First-principles data

With PBEsol, we obtain for F randomly substituted for Ir in cubic Ir (iridium) (Fm-3m) (concentration of 12.0 per 100 host sites) (remark: the lattice partly rebuilt itself on relaxing) a root-mean-square displacement of atoms from their ideal lattice positions of 0.37 Å and a peak principal strain w.r.t. the perfect crystal of equal volume, any cell, error up to 2 percentage points of 0.5 %. With PBEsol, we obtain for randomly placed Ta atoms on Hf sites in HfN (Fm-3m) (12.0 per 100 lattice sites, or 24% of the Hf sites) a root-mean-square displacement of atoms from their ideal lattice positions of 0.04 Å and a peak principal strain w.r.t. the perfect crystal of equal volume, any cell, error up to 2 percentage points of 0.2 %. Calculations on Ti randomly substituted for Cu in cubic Cu (copper) (Fm-3m) (concentration of 2.9 per 100 host sites) with PBEsol yield a root-mean-square displacement of atoms from their ideal lattice positions of 0.04 Å and a peak principal strain w.r.t. the perfect crystal of equal volume, any cell, error up to 2 percentage points of 1.1 %. With PBEsol, we obtain for Mg randomly substituted for Mo in cubic Mo (molybdenum) (Im-3m) (concentration of 6.0 per 100 host sites) a root-mean-square displacement of atoms from their ideal lattice positions of 0.04 Å and a peak principal strain w.r.t. the perfect crystal of equal volume, any cell, error up to 2 percentage points of 0.1 %. With PBEsol, we obtain for randomly placed W atoms on Al sites in Al3Sc (Pm-3m) (2.9 per 100 lattice sites, or 4% of the Al sites) a root-mean-square displacement of atoms from their ideal lattice positions of 0.05 Å and a peak principal strain w.r.t. the perfect crystal of equal volume, any cell, error up to 2 percentage points of 0.3 %. With PBEsol, we obtain for Ge randomly substituted for W in cubic W (tungsten) (Im-3m) (concentration of 3.0 per 100 host sites) a root-mean-square displacement of atoms from their ideal lattice positions of 0.01 Å and a peak principal strain w.r.t. the perfect crystal of equal volume, any cell, error up to 2 percentage points of 0.1 %. With PBEsol, we obtain for nitrogen atoms inserted at random interstitial positions in tetragonal Al3Ti (titanium trialuminide) (I4/mmm) (D0₂₂ structure, 6.2 defects per 100 lattice sites) a root-mean-square displacement of atoms from their ideal lattice positions of 0.06 Å, a peak principal strain w.r.t. the perfect crystal of equal volume, any cell, error up to 2 percentage points of 1.3 %, an average interstitial–Al coordination number of 4 and an average interstitial–Ti coordination number of 2. With PBEsol, we obtain for Ir randomly substituted for Ni in orthorhombic NiSi (nickel monosilicide) (Pnma) (24% of Ni sites, equivalent to 12.0 per 100 total lattice sites) a root-mean-square displacement of atoms from their ideal lattice positions of 0.07 Å and a peak principal strain w.r.t. the perfect crystal of equal volume, any cell, error up to 2 percentage points of 1.9 %.